Si(OMe)4 adsorbed on bare Cu(111), coverage 1.14 per nm², intact / r2SCAN+rVV10 / shortest bond from adsorbate O to surface Cu 2.25 Å / largest change in C-O bond length on adsorption 0.022 Å / largest change in Si-O bond length on adsorption 0.020 Å